Simulation summary

When VWS4 (P-6m2) is calculated with PBE+D3(BJ), the formation energy is -0.97 eV/atom.

When Pb$_{2}$SnTiO$_{6}$ (P4/mmm, #123) (at 9 gigapascals) is calculated with CHGNet 0.3.0 (machine-learned potential), the volume is 12.6 Å³/atom.

When LiBiHfSnO6 (F-43m) (at 9 GPa) is calculated with r2SCAN, the volume is 12.6 Å³/atom.

When Mo$_{6}$FeSe$_{8}$ (R$\bar{3}$, #148) is calculated with optB88-vdW, the net magnetic moment is 0.23 μB/atom.